r2SCAN meta-GGA run on BeGeZr in P6_3/mmc finished: Be NQCC (absolute value) = 0.117 MHz, highest Be NQR frequency = 0.059 MHz, germanium electric field gradient (Vzz) = 1.87 ×10²¹ V/m², Ge-site field-gradient asymmetry parameter = 0.00, Ge NQCC (absolute value) = 8.87 MHz, highest Ge NQR frequency = 1.48 MHz
r2SCAN meta-GGA run on Ca4GaRu in C2/c finished: Ga NQCC (absolute value) = 17.9 MHz, highest Ga NQR frequency = 9.11 MHz